| Formula | Symmetry | System | Theory | Remark | Result |
|---|---|---|---|---|---|
| organosilicate glass (SiCOH) with CH3/Si = 1/3 (Si30C10O55H30 model) | - | reaction Si-CH3 + NH3 → Si-NH2 + CH4 of one molecule with one Si-CH3 bond, at one 1.83 Å bond picked as typical, with the attacked Si bonded to 3 O and 1 C, and the leaving C to 3 H and 1 Si at angles of 108°, 112° and 113° to the bond, with the molecule beside it, before it reacts | r2SCAN+rVV10 | the glass is a bond-switching model | Bader charge of the attacked Si 3.15 e; Bader charge of the leaving C -0.79 e; Bader charge of the molecule's N -1.20 e; Bader charge of the transferred H 0.40 e |
| GaN:B (16.7 cat%), layered hexagonal structure with the layers fixed flat | - | clamped to the wurtzite phase's (0001) plane at -2% biaxial strain, one quasi-random Ga40B8N48 cell | LDA | not checked against measurements | lattice constant a 2.988 Å; lattice constant c 5.663 Å |
| a single Mo adatom on Ta(110) with Cr in a quarter of its top layer | - | - | PBEsol | the added element's arrangement is assumed | energy change on exchange with a surface atom 0.271 eV |
| benzotriazole adsorbed on fluorinated α-Al2O3(0001), with 15.3 bridging F per nm² | - | coverage 0.73 per nm², intact | r2SCAN+rVV10 | not checked against measurements | adsorption energy (negative if bound) -0.55 eV |
| amorphous In2O3 | - | O atom (bonded to 4 In at 2.15 to 2.17 Å), defect-free, quenched sample 4 | LAK on r2SCAN geometries | such values missed their lab check; a learned potential made the glass | quadrupole coupling C_Q of ¹⁷O -1.82 MHz |
| bare α-quartz SiO2(0001), closed by siloxane bridges | - | band of the rock of CH3 bonded to C (mixed with the N-C stretch of CH3 bonded to N; C-C stretch of CH3 bonded to C; the 2nd highest in wavenumber of 4 such; one mode per cell) at the reacting site after the step Hf(NEtMe)4 → Hf(NEtMe)3* + NEtMe*, 1.4 nm² cell | r2SCAN+rVV10 | such values missed their lab check in r2SCAN+rVV10; the product may have lower forms | harmonic wavenumber 988 cm-1; harmonic wavenumber with D in place of H 815 cm-1 |
| gas-phase ion-pair formation e⁻ + AlCpH2 → AlH2⁺ + Cp⁻ + e⁻ | - | - | r2SCAN-D4//ωB97X-D3(BJ) | not checked against measurements | thermochemical threshold energy at 0 K 8.85 eV |
| the gas-phase oxidative addition RuCl2(CO)2 + HCl → RuHCl3(CO)2 | - | - | PW6B95-D3(BJ)//ωB97X-D3(BJ) | the same calculation in ωB97M-V missed its lab check on transition metals' reaction enthalpies | reaction enthalpy at 298 K 67.3 kJ/mol |
| isolated TiO2(100) slab of 8 cation layers cleaved from bulk anatase (I41/amd) | - | 2×1 cell, with 4 HCl taken up on each face per 72 Å² cell | PBEsol on r2SCAN+rVV10 geometries | not checked against measurements; sensitive to the arrangement of H | magnitude of the difference between its faces' vacuum levels 0.01 eV |
| substitutional Zn on Cu sites at the θ-CuAl2 (101)[010] symmetric tilt boundary | - | 1.08 solute atoms per nm² | RPBE | not checked against measurements; a lower structure of the clean boundary exists; the solute's site lies off the boundary plane | segregation energy from the same sort of site in bulk CuAl2 (negative if bound) (most stable site) -0.02 eV |
| a-InGaZnO (In:Ga:Zn = 2:1:1) | - | In atom (neighbours O at 2.09, 2.13, 2.15, 2.60 and 2.61 Å; nearest metal Zn at 3.04 Å; 2.01 Å from the defect) with the most spin in its sphere at an O vacancy (charge +1; the missing O was bonded to 2 In and 2 Zn; nearest metals Zn at 1.8 Å, Zn at 1.9 Å, In at 2.0 Å, In at 2.4 Å and Ga at 3.7 Å) | r2SCAN | a learned potential made the glass; it may ionize in a larger cell; this form is never the stable one in HSE06 | net s spin on the atom (in its PAW sphere) 0.062 electrons; net p spin on the atom (in its PAW sphere) 0.033 electrons; net d spin on the atom (in its PAW sphere) 0.004 electrons |
| P4mm BaTiO3(001) ferroelectric capacitor with SrO-terminated SrRuO3(001) top and bottom electrodes in short circuit | - | 13 cation planes thick, ending in TiO2, cubic perovskite SrRuO3 strained to fit the film, abrupt single-domain model, planes counted from the interface that the polarization points away from | r2SCAN+rVV10 | not checked against measurements | density of states at the Fermi level in cation plane 13 0.061 per eV per cation |
| a-InGaZnO4 | - | O atom (bonded to 1 In and 3 Zn; 3.39 Å from the defect) at an O vacancy holding one H (charge +1; as H on metal; the missing O was bonded to 2 In, 1 Ga and 1 Zn; nearest metals In at 2.0 Å, Zn at 2.1 Å, Ga at 2.2 Å, In at 2.8 Å and Zn at 3.2 Å) | r2SCAN | such values missed their lab check; a learned potential made the glass | quadrupole coupling C_Q of ¹⁷O 3.66 MHz; field-gradient asymmetry η 0.81 |
| non-crystalline In-Zn oxide of metal composition In:Zn = 1:5 | - | In atom (bonded to 5 O at 2.08 to 2.25 Å), defect-free, quenched sample 1 | r2SCAN with semicore states | such values missed their lab check, which had only other elements; a learned potential made the glass | quadrupole coupling C_Q of ¹¹⁵In -184 MHz |
| β-Si3N4(0001) with 6.0 NH2 and 6.0 NH per nm² | - | Si atom (bonded to 2 H, and to N of the surface) of intact adsorbed SiH2, coverage 0.67 per nm² | r2SCAN on r2SCAN+rVV10 geometries | - | Bader charge of Si (ground state) 1.36 e; Bader charge of Si (with the core hole, counting its charge) 1.13 e; adsorbate's gain of Bader electrons with the core hole (which overstates the charge transfer) 0.37 |
| single Ta atom on freestanding monolayer h-BN with one N vacancy | - | - | RPBE on r2SCAN+rVV10 geometries | not checked against measurements; a trap on the path costs more to leave; from below, a trap on the path costs more to leave; leaving the opening costs more | barrier to pass through the sheet from where it lands (from above) 2.09 eV; barrier to pass through the sheet from where it lands (from below) 2.10 eV |
| an O vacancy near the interface of Al2O3 on Ga-terminated GaAs(001) | - | 0.1 Å into the amorphous Al2O3 from interface 1, the upper cation-terminated (001) face of GaAs against Al2O3, total charge +1, reaction: H in the O vacancy → the vacancy + H on a nearby anion | HSE06 | one path at one site in one model; not checked against measurements | forward barrier 1.44 eV |
| non-crystalline In-Zn oxide of metal composition In:Zn = 1:1 | - | defect-free, quenched sample 4 | r2SCAN ΔSCF | such values missed their lab check; a learned potential made the glass | change in the mean binding-energy difference O 1s less In 3d (relative to crystalline In2O3) -0.08 eV; change in the mean binding-energy difference O 1s less Zn 2p (relative to crystalline ZnO) -0.57 eV |
| Cu | Fm-3m, no. 225 | isolated [110] nanowire with a diameter of 0.63 nm, made, 7 atoms per repeat | PBEsol on rescaled r2SCAN geometries | not checked against measurements | excess energy over the bulk crystal (0 K) 0.871 eV/atom; excess energy per nominal surface area (0 K) 1.95 J/m² |
| gas-phase reaction CoCp(CO)2 + Si(OH)(NH2)3 → Co(OSi(NH2)3)(CO)2 + CpH | - | second reactant: a molecular model of a silanol on nitride; surface modeled: silicon nitride | ωB97M-V//ωB97X-D3(BJ) | not checked against measurements; another of the model's groups binds in the highest saddle, which may lie too low; part of the path wasn't followed, so the barrier may be higher | activation enthalpy at 298 K (from separated reactants, singlet path) 119.3 kJ/mol |
| amorphous In-Ga-Zn oxide (In:Ga:Zn = 1:3:2) | - | Ga atom (bonded to 4 O at 1.83 to 1.86 Å), defect-free, quenched sample 5 | LAK on r2SCAN geometries | such values missed their lab check; a learned potential made the glass | quadrupole coupling C_Q of ⁷¹Ga -10.7 MHz |
| cleavage of iodine from surface-bound SiClI, with SiCl and I both staying adsorbed, on NiSi2(111) terminated by silicon | - | - | r2SCAN+rVV10//rev-vdW-DF2 | not checked against measurements | reaction energy (each species adsorbed separately) -0.29 eV |
| clean (110) facet of W | - | reaction Mo(PhEt)2 → C16H19Mo* + H* (by C-H scission; Mo(PhEt)2 = bis(ethylbenzene)molybdenum) at a full inhibitor layer of acetylacetone (enol) (bound by Hacac → C5H7O2* + ½ H2; 2.7 per nm²), less one molecule per cell,, 1.48 nm² cell | r2SCAN+rVV10 | - | Bader charge of the reacting C atom at the transition state -0.47 e; Bader charge of the reacting H atom at the transition state -0.10 e |
| the Σ77 (645)[11-2] symmetric tilt grain boundary in diamond-cubic Si | - | - | r2SCAN | not checked against measurements | work of cleaving the perfect crystal on the boundary's planes 3.29 J/m² |
| TS2 (aqueous Si–O cleavage by H2PO4⁻, SiF3-OSiH3 cluster model of SiO2) | - | 3 further explicit waters, etchant at 1 mol/L, associative path; at this point: Si-O forms | ωB97M-V/SMD//B3LYP-D4 | - | Si-O Wiberg bond order (bond to the leaving group) 0.68; intrinsic atomic orbital charge on the central Si 1.98 e; intrinsic atomic orbital charge on the leaving O -1.03 e; Si-O Wiberg bond order (forming bond) 0.07 |
| InAs (F-43m) with Be on 3.12% of the In sites (5.6×10²⁰ cm⁻³) | - | periodic array of neutral dopants, at the undoped r2SCAN+rVV10 lattice, no spin-orbit coupling | r2SCAN | not checked against measurements | Fermi level below the valence band edge 0.174 eV; Fermi level below the conduction band edge 0.341 eV |
| (111) face of germanium capped with chlorine atoms | - | reaction SiH4(g) + Cl* → SiH3* + HCl(g) (exchange with a surface group; the two bonds swap partners) at a surface Ge atom, 1.25 nm² cell | HSE06-D3(BJ)//r2SCAN+rVV10 with a ωB97M-V cluster correction | not checked against measurements | adsorption energy before reaction (negative if bound) -0.16 eV; reaction energy (from the separated reactants to the separated products) 0.12 eV; reaction energy (from the separated reactants to the adsorbed products, before desorption) -0.06 eV; desorption energy of the gaseous product 0.18 eV |
| gas-phase reaction Ta(NEt)I3 → Ta(NEt)I2 + I | - | - | a collision-limit estimate on PBE0-D3(BJ) | not checked against measurements | log10 of an upper bound on the high-pressure rate constant in s⁻¹ (200 °C) -18.9; log10 of an upper bound on the high-pressure rate constant in s⁻¹ (300 °C) -12.5; log10 of an upper bound on the high-pressure rate constant in s⁻¹ (400 °C) -8.0 |
| Au | Fm-3m, no. 225 | vacancy-mediated jump of one Co solute atom into an adjacent vacant Au site, 2.92 Å jump with fractional vector 0, 0.5, 0.5 | r2SCAN + a wind-force scattering model | this method missed its lab check; rough, as its electronic state may switch along the path; two electronic states nearly tie, and the other would give another value; the functionals differ widely | electron-wind coefficient K, the wind's effective charge times the resistivity (negative if pushed along the electron flow) (current along the jump) -34 μΩ cm |
| clean Co(0001) single-crystal surface | - | ordered monolayer of the phosphonic acid C2H7O3P (R-PO(OH)2 → RPO3H* + ½ H2, R = ethyl), 3.81 molecules per nm², 1 per cell | rev-vdW-DF2 | - | mean number of bonds to the surface 3 per molecule; mean bond length from the molecule's O to the surface's Co 2.12 Å |
| NbAl3 | I4/mmm | cleavage on the (100) plane, D022 structure, cut between atomic planes 1.92 Å apart, with Nb and Al outermost on both sides | r2SCAN+rVV10 on r2SCAN geometries | not checked against measurements | relaxed work of separation (both faces together, in the 1×1 cell) 4.73 J/m²; rigid work of separation (both faces together, unrelaxed) 4.81 J/m²; peak traction (in rigid separation, estimated at r2SCAN's peak opening) 32.2 GPa |
| polar orthorhombic (Pca21) Hf0.5Zr0.5O2 with La on 6.25% of the cation sites and compensating vacancies on 1.56% of the O sites | - | (111) film at +2% biaxial strain, one quasi-random Hf15Zr15La2O63 cell, single domain, axis 1 the long one and 3 along the polarization as counted from fluorite | r2SCAN | not checked against measurements | elastic constant C11 231 GPa; elastic constant C22 336 GPa; elastic constant C33 346 GPa; elastic constant C23 103 GPa; elastic constant C13 60 GPa; elastic constant C12 75 GPa |